According to r2SCAN meta-GGA, Au2Hf2O5 [P2/m] has a calculated density of 10.87 g cm⁻³, a formation energy ΔE<sub>cp</sub> relative to the most competing phases of 75 meV/atom, an energy of cohesion of 6.24 eV atom⁻¹ and an electronic density of states at the Fermi level N(E<sub>F</sub>) of 0.07 per eV per atom.
According to optB86b-vdW, RuAu<sub>2</sub>S<sub>8</sub> [P-1] has a formation energy from the elements of -0.12 eV atom⁻¹.
According to r2SCAN+rVV10, the (132) face of Cr<sub>2</sub>Se<sub>2</sub>S [P-1] has a surface formation energy of 0.88 J/m2.
According to r2SCAN meta-GGA, GaCr<sub>4</sub>GeC<sub>2</sub> [P-6m2] has a calculated E<sub>g</sub> of 0.00 eV.
At the r2SCAN meta-GGA level, VNb<sub>8</sub>CrO<sub>7</sub> [P4/mmm] shows a modulus of rigidity (G) of 104 GPa and a modulus of elasticity of 271 GPa.
According to r2SCAN meta-GGA, SrMoC [P4/nmm] has an atomic volume of 26.1 Å³ per atom.
According to r2SCAN meta-GGA, V<sub>3</sub>La<sub>3</sub>Ca<sub>2</sub>O<sub>13</sub> [P6<sub>3</sub>/m] (remark: the magnetic order is undecided) has a largest local moment of 0.47 μ_B, a magnetization of 0.08 T, an absolute spin polarisation at the Fermi level of 100 % and a magnetic energy difference ΔE = E<sub>other</sub> − E<sub>FM</sub> (lowest-energy other order) of 3 meV per magnetic atom.
According to derived from DFT (r2SCAN), beta-SrCN2 [R-3m] has a r2SCAN mean-field band gap underlying one-shot GW of 3.55 eV.
At the r2SCAN+U level, Cs4Li2Cu4NiAlF24 [P2/m] (remark: the magnetic order is undecided) shows a total magnetic moment per atom of 0.03 μB/atom.
At the r2SCAN meta-GGA level, the (111) face of Co<sub>13</sub>Mo<sub>16</sub>Si<sub>19</sub> [Amm2] (non-spin-polarized) shows a surface formation energy of 2.40 J/m2.
According to r2SCAN+rVV10, the (316) face of SnMn<sub>4</sub>Te<sub>2</sub> [I4/mmm] has a surface formation energy of 0.89 J/m2.
According to r2SCAN+U, RuCo<sub>3</sub>Sr<sub>4</sub>O<sub>12</sub> [I4<sub>1</sub>/a] has an atomic volume of 11.8 Å³ per atom.
According to r2SCAN meta-GGA, RhBa<sub>3</sub>As<sub>3</sub> [Cmcm] (remark: the magnetic order is undecided) has a largest local moment of 0.36 μ_B, a magnetization of 0.00 T, an absolute spin polarisation at the Fermi level of 0.00 % and a magnetic energy difference ΔE = E<sub>other</sub> − E<sub>FM</sub> (lowest-energy other order) of -1 meV per magnetic atom.
According to r2SCAN with spin-orbit coupling, Bi<sub>2</sub>Sb<sub>2</sub>PoSe<sub>2</sub> [R-3m] has a signed inversion gap at the r2SCAN level (positive if normal, negative if inverted) of -1.05 eV.
At the r2SCAN meta-GGA level, the (11-26) face of Ca<sub>3</sub>P<sub>2</sub> [R-3c] shows a surface formation energy of 0.80 J/m2.
At the r2SCAN meta-GGA level, CuAgCaCl<sub>4</sub> [P2<sub>1</sub>/c] shows a formation energy from the elements of -1.51 eV atom⁻¹.